Computed values

AlAsO4 in Cmmm
functional: r2SCAN+rVV10
density-of-states mass of the electrons: 0.35 mₑ
electron mass in the lightest direction: 0.28 mₑ
electron mass in the heaviest direction: 0.56 mₑ
electrons' distance to the next band at their edge: 3.58 eV
density-of-states mass of the holes: 1.33 mₑ
hole mass in the lightest direction: 1.04 mₑ

monoclinic InSnF7 in P2_1
functional: r2SCAN+rVV10
density-of-states mass of the electrons: 0.44 mₑ
electron mass in the lightest direction: 0.43 mₑ
electron mass in the heaviest direction: 0.46 mₑ
electrons' distance to the next band at their edge: 2.70 eV
density-of-states mass of the holes: 13.71 mₑ
hole mass in the lightest direction: 11.34 mₑ

trigonal BiAlTeO6 in P312
functional: r2SCAN+D4
density-of-states mass of the electrons: 0.82 mₑ
electrons' least distance to the next band, among the states near their edge: 1.46 eV
electron mass in the lightest direction: 0.66 mₑ
electron mass in the heaviest direction: 0.84 mₑ
electrons' distance to the next band at their edge: 1.71 eV
density-of-states mass of the holes: 1.08 mₑ

orthorhombic lead aluminate (PbAl2O4) in Ama2
functional: r2SCAN
density-of-states mass of the electrons: 1.01 mₑ
electron mass in the lightest direction: 0.97 mₑ
electron mass in the heaviest direction: 1.13 mₑ
electrons' distance to the next band at their edge: 0.89 eV
density-of-states mass of the holes: 5.03 mₑ
hole mass in the lightest direction: 1.56 mₑ

tetragonal CdTh(AsO4)2 in I-4m2
functional: r2SCAN+rVV10
density-of-states mass of the electrons: 0.41 mₑ
electron mass in the lightest direction: 0.37 mₑ
electron mass in the heaviest direction: 0.44 mₑ
electrons' distance to the next band at their edge: 2.21 eV
density-of-states mass of the holes: 10.23 mₑ
hole mass in the lightest direction: 3.08 mₑ

tetragonal K2CdI2F2 in I4/mmm
functional: r2SCAN
density-of-states mass of the electrons: 0.46 mₑ
electron mass in the lightest direction: 0.34 mₑ
electron mass in the heaviest direction: 0.56 mₑ
electrons' distance to the next band at their edge: 3.23 eV
density-of-states mass of the holes: 4.70 mₑ
hole mass in the lightest direction: 1.72 mₑ

orthorhombic indium oxychloride (InOCl) in Pmmn
functional: r2SCAN+rVV10
density-of-states mass of the electrons: 0.35 mₑ
electron mass in the lightest direction: 0.30 mₑ
electron mass in the heaviest direction: 0.43 mₑ
electrons' distance to the next band at their edge: 2.74 eV
density-of-states mass of the holes: 6.15 mₑ
hole mass in the lightest direction: 0.74 mₑ

monoclinic HgBe2F6 in C2/c
functional: r2SCAN+rVV10
density-of-states mass of the electrons: 0.75 mₑ
electron mass in the lightest direction: 0.63 mₑ
electron mass in the heaviest direction: 0.91 mₑ
electrons' distance to the next band at their edge: 1.60 eV
density-of-states mass of the holes: 9.96 mₑ
hole mass in the lightest direction: 3.13 mₑ

rhombohedral sodium hexafluorobismuthate (NaBiF6) in R-3
functional: r2SCAN+rVV10
density-of-states mass of the electrons: 1.21 mₑ
electron mass in the lightest direction: 1.27 mₑ
electron mass in the heaviest direction: 1.28 mₑ
density-of-states mass of the holes: 36.00 mₑ
hole mass in the lightest direction: 12.83 mₑ
holes' distance to the next band at their edge: 0.00 eV

trigonal CdTaAsO6 in P312
functional: r2SCAN+rVV10
density-of-states mass of the electrons: 0.44 mₑ
electron mass in the lightest direction: 0.36 mₑ
electron mass in the heaviest direction: 0.70 mₑ
electrons' distance to the next band at their edge: 2.27 eV
density-of-states mass of the holes: 8.96 mₑ
hole mass in the lightest direction: 1.51 mₑ

rhombohedral aluminum vanadate (AlVO4) in R32
functional: r2SCAN+rVV10
density-of-states mass of the electrons: 39.01 mₑ
electron mass in the lightest direction: 34.24 mₑ
electrons' distance to the next band at their edge: 0.00 eV
density-of-states mass of the holes: 8.12 mₑ
hole mass in the lightest direction: 3.90 mₑ
hole mass in the heaviest direction: 7.76 mₑ

orthorhombic SbO(AsO4) in P2_12_12_1
functional: r2SCAN+rVV10
density-of-states mass of the electrons: 0.43 mₑ
electron mass in the lightest direction: 0.40 mₑ
electron mass in the heaviest direction: 0.48 mₑ
electrons' distance to the next band at their edge: 2.03 eV
density-of-states mass of the holes: 12.58 mₑ
hole mass in the lightest direction: 2.73 mₑ